DFT results

We ran r2SCAN+U on Sr3CrV2O9 [P-3m1] and found that its CIELAB lightness L* is 61, its a* is -13, its CIE 1976 b* coordinate is 12 and its CIELAB chroma C* is 18. When CsNbSe3 [Cmc21] is calculated with r2SCAN+rVV10, the minimum niobium–selenium bond distance d_min is 2.41 Å and the minimum cesium–selenium bond distance d_min is 3.74 Å. We ran r2SCAN on Rb5NbO4F2 [Amm2] and found that its average QTAIM charge of Rb is 0.86 e, its average QTAIM charge of Nb is 2.61 e, its average QTAIM charge of O is -1.29 e and its average QTAIM charge of F is -0.88 e. We ran r2SCAN+rVV10 on ZnMn2O8 [P-3] and found that its hull distance is 240 meV/atom, its E_coh per atom is 4.09 eV per atom and its D_calc is 3.44 g/cm^3. When ScHfFeCo [F-43m] is calculated with r2SCAN, the DOS at the Fermi level (SOC included) is 0.29 per eV per atom and the spin-orbit-corrected cohesive energy E_coh is 5.01 eV per atom. When KMo2O2F9 [P2/c] is calculated with r2SCAN+SOC, the Eg (r2SCAN+SOC) is 4.03 eV. When CaCoGa5 [P4/mmm] is calculated with r2SCAN, the compression modulus is 78 GPa. When FrPtAtO6 [P312] is calculated with r2SCAN shifted to the HSE06 gap, the refractive index in the long-wavelength limit is 2.28, the optical dielectric constant is 5.19, the refractive index at 589 nm is 2.98, the double refraction at long wavelengths is 0.461, the optical birefringence at 589 nm is 1.286 and the direct absorption edge (α = 1 μm⁻¹) is 2.27 eV.